{"formula": "N6 Ti5 Zr1", "sg": "C2/m, No. 12", "xc": "r²SCAN+DMFT at 600 K with no U on the anions", "conductivity spectral weight from 0 to 0.5 eV in DMFT, normalised to its band-theory value [%]": 91, "visible light transmittance of a 10 nm metal film (DMFT) [%]": 70, "α_sol (flat surface, DMFT) [%]": 27, "DMFT-calculated linear absorption coefficient for 5000 nm light [per μm]": 69.4, "DMFT-calculated reflectivity R at λ = 5000 nm [%]": 97, "paramagnetic gap from the DMFT optics calculation [eV]": 0.0}
{"formula": "Nb2 O6 Ti1", "sg": "P321, No. 150", "xc": "r²SCAN+DMFT at 600 K with no U on the anions", "conductivity spectral weight from 0 to 0.5 eV in DMFT, normalised to its band-theory value [%]": 82, "visible light transmittance of a 10 nm metal film (DMFT) [%]": 89, "α_sol (flat surface, DMFT) [%]": 66, "DMFT-calculated linear absorption coefficient for 5000 nm light [per μm]": 23.3, "DMFT-calculated reflectivity R at λ = 5000 nm [%]": 82, "paramagnetic gap from the DMFT optics calculation [eV]": 0.0}